## gas-phase dissociative electron attachment e⁻ + CoCp(CO)2 → Co(CO)2 + Cp⁻
r2SCAN-D4//ωB97X-D3(BJ) results
remark: not checked against measurements
thermochemical threshold Eth(0 K): 2.09 eV

## an O vacancy near the interface of HfO2/SiO2 on Si0.75Ge0.25(001) strained to Si, 0.3 Å into the Si0.75Ge0.25 from interface 1, the upper (001) face of Si0.75Ge0.25 against SiO2, total charge 0, reaction: Si-Si + HF → Si-F + H-Si
RPBE results
remark: one path at one site in one model; not checked against measurements
forward barrier height: 1.06 eV
energy of the transition state relative to the final state: 1.58 eV
reaction energy: -0.52 eV

## clean (0001) surface of ruthenium in comparison with amorphous HfO2 bearing 6.7 OH per square nanometer, initial uptake of tetrakis(dimethylamido)hafnium after the inhibitor butylamine (100 Pa; a layer with a one-molecule gap in each cell wherever it stays), precursor at 10 Pa
transition-state theory on rev-vdW-DF2//r2SCAN+rVV10 (no better than guessing on published processes) results
remark: this method missed its lab check on sticking probabilities; first steps on ideal surfaces, not a film's selectivity; one patch of a glass that a learned potential made; this approach missed its lab check on selectivity
orders of magnitude by which uptake on Ru(0001) is faster than on HfO2 at 150 °C: 0.0

## bare Cu(111) versus hydroxylated monoclinic ZrO2(-111), with 4.5 bridging OH per nm², initial uptake of HfCl4 after the inhibitor bis(dimethylamino)dimethylsilane (100 Pa; a full layer wherever it stays), precursor at 10 Pa
transition-state theory on r2SCAN+rVV10 (no better than guessing on published processes) results
remark: this method missed its lab check on sticking probabilities; first steps on ideal surfaces, not a film's selectivity; the limits are for a further step that takes 1 s or no time; this approach missed its lab check on selectivity; uptake on ZrO2 is rough
lower bound on log10 of the ratio of uptake rates, Cu(111) to ZrO2, at 150 °C: 28.7
lower bound on log10 of the ratio of uptake rates, Cu(111) to ZrO2, at 250 °C: 20.9
upper limit of log10 of the uptake rate on Cu(111) over that on ZrO2 at 150 °C: 31.7
upper limit of log10 of the uptake rate on Cu(111) over that on ZrO2 at 250 °C: 26.5

## InGaZnO4 (amorphous), O atom (bonded to 2 Ga and 1 Zn; 2.80 Å from the defect) at an O vacancy (charge 0; the missing O was bonded to 1 In and 3 Ga; nearest metals Ga at 1.8 Å, Ga at 2.3 Å, Ga at 2.3 Å, In at 2.4 Å and Ga at 3.6 Å)
LAK on r2SCAN geometries results
remark: such values missed their lab check; a learned potential made the glass; it may ionize in a larger cell
¹⁷O quadrupolar coupling constant C_Q: 4.91 MHz

## an extra F atom in amorphous Ta4N5, in one cell, at the most stable site, with nearby atoms Ta 2.08, Ta 2.27, Ta 2.30 Å away, without zero-point energy
DFT-r2SCAN results
remark: not checked against measurements; a most stable site has a host atom moved to another place, and a lower one may have been missed; a learned potential made the glass
solution energy per atom at the most stable site relative to F2 gas: -4.25 eV

## amorphous Al2O3, one N2 molecule
rev-vdW-DF2 on r2SCAN+rVV10 geometries results
remark: not checked against measurements; a learned potential made the glass; for the intact gas, which may also react with the glass; in some cells a lower path may be missing, or the gas is partly an ion, which semilocal DFT favours, or one of the path's saddles is unconfirmed, so the barrier may be too low, or the gas only turns or shifts at the saddle
gas permeation barrier, taken as the maximum insertion energy along the easiest path through the glass with respect to the free gas (median of 5 supercells): 5.21 eV
overall diffusion barrier along the optimal minimum-energy path (MEP) through the glass, referenced to the lowest-energy site (5-cell median): 4.20 eV

## dissociative electron attachment to gas-phase CFClBr2 yielding Br⁻ and CFClBr
ωB97M-V//ωB97X-D3(BJ) results
remark: not checked against measurements
thermochemical threshold Eth(0 K): -0.75 eV

## hydrolysis of the Si–Ge bond in the SiGe cluster model SiH2F-GeH3 by H2O in aqueous solution, 3 further explicit waters, in pure water, associative path
ωB97M-V/C-PCM//B3LYP-D4 results
remark: this method missed its lab check; the change with temperature is unreliable; ωB97M-V's barriers for Ge and SiGe are far above those from measured etch rates
base-10 logarithm of the per-bond Eyring rate (s⁻¹) in neat water at 80 °C: -0.1
base-10 logarithm of the per-bond Eyring rate (s⁻¹) in neat water at 160 °C: 0.6

## elementary step Ir(CH2CHCH2)(CO)* + * → Ir(CO)* + CH2CHCH2* on Ir(111)
harmonic transition-state theory on rev-vdW-DF2 results
remark: this method missed its lab check on barriers
log₁₀ of the forward rate constant kf (s⁻¹) at 200 °C: 6.2
log₁₀ of the forward rate constant kf (s⁻¹) at 300 °C: 7.2
log₁₀ of the forward rate constant kf (s⁻¹) at 400 °C: 8.0
300 °C reverse rate constant per site at unit coverages, log10(k/s⁻¹): 9.1

## Si (Fd-3m), Si vacancy at the 90° Shockley partial, Burgers vector 1/6⟨112⟩, line along ⟨110⟩, glide plane (111), core structure: glide set, with the double-period reconstruction, one defect per 15.4 Å of line
DFT-r2SCAN results
remark: not checked against measurements
bulk defect level (+1/0) above Ev: 0.03 eV
bulk defect level (0/-1) above Ev: 0.56 eV
bulk defect level (-1/-2) above Ev: 0.70 eV

## gaseous Co(EtCp)H, name: (ethylcyclopentadienyl)hydridocobalt
ωB97M-V//ωB97X-D3(BJ) results
2S+1 (ground state): 4

## HCl adsorbed on Si-terminated tetragonal MoSi2(112) precovered with 3.2 CH per nm², 1.24 nm² cell
rev-vdW-DF2 results
total net Bader charge summed over the adsorbate atoms: -0.08 e
ΔΦ_ads: 0.28 eV
highest harmonic vibrational frequency of the adsorbate: 2491 cm⁻¹

## gas-phase ion-pair formation e⁻ + SnEt3 → SnEt2⁻ + C2H5⁺ + e⁻
r2SCAN-D4//ωB97X-D3(BJ) results
remark: not checked against measurements
thermochemical threshold Eth(0 K): 8.76 eV

## Langmuir–Hinshelwood step RuOF4* + AlH2* → RuOF3* + AlH2F* on Ru(0001)
optB88-vdW//rev-vdW-DF2 results
remark: the same calculation in rev-vdW-DF2 missed its lab check; a lower minimum lies just before the saddle; further bonds break past the saddle; the top lies below the separated reactants or products
Ea relative to separately adsorbed reactants: -0.63 eV

## gas-phase dissociative electron attachment e⁻ + GaMe2(CH2tBu) → GaMe(CH2tBu) + CH3⁻
r2SCAN-D4//ωB97X-D3(BJ) results
remark: not checked against measurements
thermochemical threshold Eth(0 K): 3.08 eV

## O dangling bond (backed by one Si) near the interface of SiO2 on Si(001) under 1.5% biaxial compression, 5.4 Å into the amorphous SiO2 from interface 1
HISS results
remark: one site in one model; shallow levels aren't counted; a nearby site is lower; a lower state of another sort isn't counted
preferred charge state for a Fermi level at the Si valence-band edge: 0.00 e
charge state of lowest formation energy at the Si conduction band minimum: -1 e

## elementary step SiH2F* → SiH2* + F* on the Ni-terminated (100) surface of δ-Ni2Si (axes b < a < c)
RPBE//rev-vdW-DF2 results
remark: not checked against measurements
reaction energy with each species adsorbed separately: 0.95 eV

## gaseous SnEt2Cl⁻, singlet, anion of: chlorodiethyltin
ωB97X-D3(BJ) results
zero-point vibrational energy (ZPVE): 3.528 eV

## initially unpassivated RuAl(110) with hydrogen adsorbed to an areal density of 23.9 atoms/nm², reaction H(g) → H(surface), 1.00 nm² cell
r2SCAN+rVV10 results
remark: this method missed its lab check; r2SCAN+rVV10's magnetism here may be an artefact
mean ΔE_rxn from zero up to this coverage: -2.86 eV

## amorphous SiO2 with 4.1 OH/nm², reaction O-H* + Mo(NtBu)2(NMe2)2 → O-Mo(NtBu)2(NMe2)* + HNMe2 (Mo(NtBu)2(NMe2)2 = bis(tert-butylimido)bis(dimethylamido)molybdenum) at a full inhibitor layer of acetic acid (bound by AcOH + OH* → C2H3O2* + H2O; 3.4 per nm²), less one molecule per cell,, 1.45 nm² cell
r2SCAN+rVV10 results
remark: not checked against measurements; one patch of a glass that a learned potential made; the separated products may be too high; the slab has a lower form
E(separated products) − E(separated reactants): -0.83 eV

## a-In-Ga-O (cation ratio In:Ga = 1:2), In atom (neighbours O at 2.08, 2.10, 2.11, 2.11 and 2.32 Å; nearest metal Ga at 3.02 Å; 2.17 Å from the defect) at an O vacancy (charge +1; the missing O was bonded to 4 In; nearest metals In at 2.2 Å, In at 2.3 Å, In at 2.3 Å, Ga at 3.3 Å and Ga at 3.6 Å)
LAK on r2SCAN geometries results
remark: not checked against measurements; a learned potential made the glass; it may ionize in a larger cell; the isotropic part lacks core polarization; this form is never the stable one in HSE06
¹¹⁵In Fermi contact hyperfine coupling: 309 MHz
¹¹⁵In HFCC (smallest-magnitude principal component): 301 MHz
¹¹⁵In hyperfine interaction along the principal axis of second-strongest coupling: 304 MHz
¹¹⁵In hyperfine coupling tensor principal component (largest in magnitude): 321 MHz

## added Ru atom in a-SiCN:H (H content 39 at.%), mean over cells' lowest sites
r2SCAN+rVV10 on r2SCAN geometries results
remark: not checked against measurements; the glass is a bond-switching model; charge or spin leaves the guest in some cells; an electronic state is unsure; inside a band
(+2/+3) level relative to the valence band maximum: -1.15 eV

## gaseous MoCl5(OH), name: pentachloro(hydroxo)molybdenum
ωB97M-V//ωB97X-D3(BJ) results
Cl 3p weight in the hole orbital created by vertical ionization: 97 %
RMS radius of the orbital vacated by vertical ionization: 1.9 Å

## a-Si3N4 with 4.3 NH2/nm² and 4.3 NH/nm², reaction [C5H7O2]* + Ru(cymene)(chd) → [C5H7O2]Ru(cymene)* + chd (Ru(cymene)(chd) = (1,3-cyclohexadiene)(p-cymene)ruthenium) at a full inhibitor layer of acetylacetone (enol) (bound by Hacac + NH2* → C5H7O2* + NH3; 3.4 per nm²), less one molecule per cell,, 1.16 nm² cell, gas at 10 Pa
transition-state theory on optB88-vdW//r2SCAN+rVV10 results
remark: not checked against measurements; a spectator ligand has slipped on or left its metal; crowded by its periodic images; from a constrained structure, not a true saddle; its edge-sharing tetrahedra may be unusually reactive; one patch of a glass that a learned potential made; the products lie above the transition state; the slab has a lower form; with estimated vibrations
log10 of the net turnover frequency in s⁻¹ at 150 °C, neglecting competing reactions: -19.6
log10 of the net turnover frequency in s⁻¹ at 250 °C, neglecting competing reactions: -15.9
log10 of the net turnover frequency in s⁻¹ at 350 °C, neglecting competing reactions: -13.4

## gaseous IrO2Cl⁺, doublet, cation of: chlorodioxoiridium
ωB97X-D3(BJ) results
vibrational wavenumber in the harmonic approximation (mode 1 out of 6, lowest first): 153 cm⁻¹
vibrational wavenumber in the harmonic approximation (mode 2 out of 6, lowest first): 176 cm⁻¹
vibrational wavenumber in the harmonic approximation (mode 3 out of 6, lowest first): 295 cm⁻¹
vibrational wavenumber in the harmonic approximation (mode 4 out of 6, lowest first): 496 cm⁻¹
vibrational wavenumber in the harmonic approximation (mode 5 out of 6, lowest first): 960 cm⁻¹
vibrational wavenumber in the harmonic approximation (mode 6 out of 6, lowest first): 1122 cm⁻¹

## the gas-phase dissociative ionization e⁻ + AlH2(tBu) → AlH(tBu)⁺ + H + 2 e⁻
B2GP-PLYP-D3(BJ)//ωB97X-D3(BJ) results
remark: not checked against measurements
thermochemical threshold Eth(0 K): 9.82 eV

## gas-phase ion-pair formation e⁻ + SeH(SiMe3) → SeH⁻ + SiMe3⁺ + e⁻
CCSD(T)//ωB97X-D3(BJ) results
remark: not checked against measurements
thermochemical threshold Eth(0 K): 7.65 eV

## gaseous Pd(OH)⁺, triplet, cation of: hydroxopalladium
ωB97X-D3(BJ) results
interatomic distance d(Pd-O): 1.882 Å

## gas-phase ion-pair formation e⁻ + WCl5(NCMe) → WCl5⁻ + MeCN⁺ + e⁻, NCMe: acetonitrile
r2SCAN-D4//ωB97X-D3(BJ) results
remark: not checked against measurements
thermochemical threshold Eth(0 K): 9.41 eV

## gaseous TaCl4(NHMe), name: tetrachloro(methylamido)tantalum
ωB97M-V without VV10//ωB97X-D3(BJ) results
remark: not checked against measurements
mean static electronic polarisability: 18.4 Å3

## dissociative electron attachment to gas-phase Se(SH)2 forming SH⁻ and Se(SH)
ωB97M-V//ωB97X-D3(BJ) results
remark: not checked against measurements
thermochemical threshold Eth(0 K): -0.13 eV